Calculated properties

r2SCAN+U gives Mg₃₀MnFeO₃₂ [No. 47] an energy above the convex hull of 7 meV per atom and a density ρ of 3.74 g cm⁻³.
r2SCAN predicts that Mn₃Zn₇ [No. 12] has a Mn 3d orbital occupancy per atom of 5.8, an occupied Mn 3d band centre relative to EF of -2.90 eV, a Zn 3d orbital occupancy per atom of 10 and an occupied Zn 3d band centre relative to EF of -7.70 eV.
HSE06 predicts that Ag₈TiS₆ [No. 31] has a calculated band-gap energy of 1.7 eV.
r2SCAN gives TlPuSbO₆ [No. 8] an energy above the convex hull of 135 meV per atom, an energy of cohesion of 4.66 eV atom⁻¹, a density ρ of 7.09 g cm⁻³ and a ΔEf with SOC of -1.915 eV atom⁻¹.
r2SCAN gives La₂Mg₄RhAg [No. 38] a nearest-neighbour La–Rh distance of 2.59 angstrom, a nearest-neighbour Mg–Rh distance of 2.78 angstrom, a nearest-neighbour Mg–Ag distance of 2.83 angstrom and a nearest-neighbour La–Ag distance of 3.00 angstrom.
r2SCAN predicts that Ta3Nb2Au2 [P-1] has an average volume of tantalum atoms by Bader partitioning of 16.8 Å³, an average volume of niobium atoms by Bader partitioning of 16.0 Å³ and an average volume of gold atoms by Bader partitioning of 20.5 Å³.
r2SCAN+rVV10 predicts that CoPdSe4 [P2/m] has a mean Bader charge on cobalt atoms of 0.55 e, a mean Bader charge on palladium atoms of 0.26 e and a mean Bader charge on selenium atoms of -0.20 e.
r2SCAN gives LiPa8S17 [C2/m] a N(EF) with SOC of 0.69 per eV per atom.
r2SCAN predicts that Ca₄Mg₃ [No. 148] has an average volume of calcium atoms by Bader partitioning of 19.5 Å³ and an average volume of magnesium atoms by Bader partitioning of 50.6 Å³.
r2SCAN+U gives NbV₃(PO₄)₆ [No. 1] an average volume per atom of 13 Å3/atom.
HSE06 predicts that C₅H₇N₃ [No. 19] has a calculated band-gap energy of 4.3 eV.
r2SCAN predicts that MgHg(SeO₄)₂ [No. 12] has an average volume of magnesium atoms by Bader partitioning of 4.7 Å³, an average volume of mercury atoms by Bader partitioning of 19.4 Å³, an average volume of selenium atoms by Bader partitioning of 8.4 Å³ and an average volume of oxygen atoms by Bader partitioning of 15.7 Å³.